We ran HSE06 (relaxed in HSE06) on interstitial molecular O2 in amorphous In-Ga-Zn-O with In:Ga:Zn of 2:1:2 (remark: a learned potential made the glass; not checked against measurements, and a related check on crystals missed) and found that its SD of ε(0/-2) over sites next to voids is 0.25 eV and its SD of ε(-1/-2) over sites next to voids is 0.39 eV.